First-principles data

With harmonic transition-state theory on optB88-vdW//rev-vdW-DF2, we obtain for the reaction CH3C* → CH2C* + H* on Ru(0001) (remark: the same calculation in rev-vdW-DF2 missed its lab check on barriers) a log10 of the rate constant of the forward reaction in s⁻¹ at 200 °C of 7.3, a log10 of the rate constant of the forward reaction in s⁻¹ at 300 °C of 8.1, a log10 of the rate constant of the forward reaction in s⁻¹ at 400 °C of 8.7 and a log10(k_rev/s⁻¹) at 300 °C, per site at unit coverages of 8.0.